LDA run on SnGe3SSe3 (Pm), neutral S-on-Ge antisite (site 2 of 3), 32-atom cell, from the pure elements (remark: doubtful: it includes the strain energy of another functional's geometry) finished: E_form = 1.37 eV
r2SCAN+rVV10 run on ClOV (Pmmn, orthorhombic), 2D slab, number of layers: 2 finished: maximum spin magnetic moment on a single atom = 1.870 μB
PET-MAD-S 1.6+D3(BJ) (machine-learned potential) run on NaSnN (P63mc), (11-20) surface, 10.0 Å film finished: γ_surf = 0.99 J/m^2
PBE+D2 run on O2Ti3 (R-3c, rhombohedral) (remark: doubtful: it includes the strain energy of another functional's geometry) finished: E_f = -2.14 eV per atom